Task: estimate the r2SCAN on r2SCAN+rVV10 geometries result for reacted CF2 (turned into CHF2 (with H from the slab, on Si)) on Si(110) slab with every first-layer Si singly terminated by H (coverage 0.80 per nm²) (remark: other products may be lower).
Answer: shift of the vacuum level by the adsorbate (relative to the adsorbate-free surface) 0.34 eV

Task: estimate the r2SCAN on r2SCAN+rVV10 geometries result for reacted SiMe3Cl (split into C3H9Si (on O) and Cl (on Hf)) on hydroxylated (-111) surface of monoclinic HfO$_{2}$ with 2.3 terminal and 2.3 bridging OH groups per nm² (coverage 0.76 per nm²) (remark: other products may be lower).
Answer: shift of the vacuum level by the adsorbate (relative to the adsorbate-free surface) -0.33 eV

Q: What does r2SCAN on r2SCAN+rVV10 geometries give for reacted WF6 (split into F5W (on O and Zr) and F (on Zr)) on clean (-111) face of ZrO$_{2}$ in the monoclinic phase (coverage 0.75 per nm²) (remark: other products may be lower)?
A: The shift of the vacuum level by the adsorbate (relative to the adsorbate-free surface) is 1.05 eV.

Q: What does r2SCAN on r2SCAN+rVV10 geometries give for intact adsorbed HF on β-Si$_{3}$N$_{4}$ (0001) with surface densities of 6.0 nm⁻² for NH$_{2}$ and 6.0 nm⁻² for NH (coverage 0.67 per nm²)?
A: The shift of the vacuum level by the adsorbate (relative to the adsorbate-free surface) is 0.53 eV.

Q: What does r2SCAN on r2SCAN+rVV10 geometries give for the adsorbed product of the step O-Hf(NEtMe)3* + tBuOH → O-Hf(NEtMe)2(OtBu)* + HNEtMe (earlier: Hf(NEtMe)4 binds at O-H and loses NEtMe as HNEtMe) on α-cristobalite SiO2(101) with 4.9 single silanols per nm² (coverage 0.61 per nm²) (remark: the product may have lower forms)?
A: The shift of the vacuum level by the adsorbate (relative to the adsorbate-free surface) is -0.42 eV.

Q: What does r2SCAN on r2SCAN+rVV10 geometries give for intact adsorbed B2H6 on bare non-crystalline InGaZnO$_{4}$ (coverage 0.86 per nm²) (remark: one small patch, and a learned potential made the glass; at best metastable, as a reacted form is lower)?
A: The shift of the vacuum level by the adsorbate (relative to the adsorbate-free surface) is -0.40 eV.

Q: What does r2SCAN on r2SCAN+rVV10 geometries give for intact adsorbed AlCl3 on clean AlN(10-10) (coverage 1.08 per nm²) (remark: at best metastable, as a reacted form is lower)?
A: The shift of the vacuum level by the adsorbate (relative to the adsorbate-free surface) is 0.51 eV.

Q: What does r2SCAN on r2SCAN+rVV10 geometries give for reacted AlMe2Cl (split into CH3AlCl (on Ge) and CH3 (on Ge)) on clean Ge(100)-p(2×2) surface with asymmetric dimers (coverage 0.78 per nm²) (remark: other products may be lower)?
A: The shift of the vacuum level by the adsorbate (relative to the adsorbate-free surface) is 0.36 eV.

Task: estimate the r2SCAN on r2SCAN+rVV10 geometries result for the adsorbed product of the step O-H* + Zr(NMe2)4 → O-Zr(NMe2)3* + HNMe2 on hydroxylated alpha-phase Al$_{2}$O$_{3}$ (0001) with 15.3 × 10¹⁴ bridging OH groups per cm² (coverage 0.73 per nm²) (remark: the product may have lower forms).
Answer: shift of the vacuum level by the adsorbate (relative to the adsorbate-free surface) 0.53 eV